Simulation summary

crystal & case & method & remark & result \\
\hline
C adatom sitting over a second-layer C, with a dangling bond and three Si back-bonds, near the nitrided SiO$_2$ interface on polar 4H-SiC faces & 0.5 Å into the amorphous SiO2 from interface 1, the Si face, (0001), of 4H-SiC against nitrided SiO2, total charge 0, reaction: C-H → bare C + H in a nearby bond & HSE06 + transition-state theory with a kT/h prefactor & one path at one site in one model; more than one step, with one saddle converged; a lower spin state wasn't relaxed; this method missed its lab check & log10 k$_f$ (k$_f$ in s⁻¹, ZPE-corrected) at 125 °C -55.3; log10 k$_f$ (k$_f$ in s⁻¹, ZPE-corrected) at 400 °C -27.2 \\
a Si dangling bond (backed by two Si and one O) near the interface of HfSiO4 on Si(001) & 0.7 Å into the Si from interface 1, the upper (001) face of Si against HfSiO4, total charge 0, reaction: Si-H + H′2 → Si-H′ + HH′ & HSE06 + transition-state theory with a kT/h prefactor & one path at one site in one model; this method missed its lab check & log10 k$_f$ (k$_f$ in s⁻¹, ZPE-corrected) at 125 °C -13.0; log10 k$_f$ (k$_f$ in s⁻¹, ZPE-corrected) at 400 °C -2.2 \\
Ge dangling bond backed by two O and one Ge near the GeO$_2$/Ge(001) interface (model 2) & 1.1 Å into the amorphous GeO2 from interface 1, total charge 0, reaction: Ge• + NH3 → Ge-NH2 + H & r2SCAN+rVV10 + transition-state theory with a kT/h prefactor & one path at one site in one model; the bonds that change differ from those named; the released atom ends up bonded, not free; a carrier stays in the bands, so the reacting atoms have another charge; not checked against measurements & log10 k$_f$ (k$_f$ in s⁻¹, ZPE-corrected) at 125 °C -4.2; log10 k$_f$ (k$_f$ in s⁻¹, ZPE-corrected) at 400 °C 3.0; common logarithm of the zero-point-corrected back-reaction rate in s⁻¹ at 125 °C 1.0; common logarithm of the zero-point-corrected back-reaction rate in s⁻¹ at 400 °C 6.1 \\